Simulation summary

1. GdZrIr₂H₄ (Amm2): DFT (r2SCAN) volume 11.7 Å³/atom
2. ReAuP₄ (C2/m): DFT (r2SCAN) formation energy -0.14 eV/atom
3. YAlO₃ (Pnma): DFT (r2SCAN) density 5.35 g/cm³, energy above competing phases -2 meV/atom, cohesive energy 6.89 eV/atom; vs observed: density 5.35 g/cm³ (orthorhombic perovskite)
4. Zn₂(NH₂)Cl₃ (C2): r2SCAN+rVV10 density 3.14 g/cm³, cohesive energy 3.13 eV/atom